[r2SCAN] AgInSe2O8 in C2/m, neutral O vacancy (site 3 of 3), 36-atom cell, from the pure elements: ΔE_f = 1.42 eV